| compound | case | functional | remark | isotropic hyperfine parameter A_iso of ¹⁴N [MHz] | nitrogen-14 anisotropic hyperfine parameter (A∥ − a)/2 [MHz] |
|---|---|---|---|---|---|
| AlN | Au_Al, charge +2, spin 1, about C3v symmetry, nucleus: N with 3 Al at 1.96 Å and 1 Au at 2.07 Å, 3.21 Å from the atom with the most spin | r2SCAN on HSE06 geometries | in a test radical the isotropic part was over 25% off the all-electron value | 1.85 | -1.20 |